{"compound": "Zr3TiN4", "space_group": "P4/mmm", "method": "PET-OMAD-S (machine-learned potential)", "mean atomic volume [Å^3/atom]": 11.2}
{"compound": "SnMo3Te8", "space_group": "Pm", "method": "rVV10", "mean atomic volume [Å^3/atom]": 27.9}
{"compound": "W2MoS5Se", "space_group": "Cm", "system": "+1% uniaxial strain along [010]", "method": "PET-MAD-S 1.6+D3(BJ) (machine-learned potential)", "mean atomic volume [Å^3/atom]": 18.4}
{"compound": "InGa2AlO6", "space_group": "R3", "system": "under biaxial strain of -0.5% in the (0001) plane", "method": "WC", "mean atomic volume [Å^3/atom]": 10.1}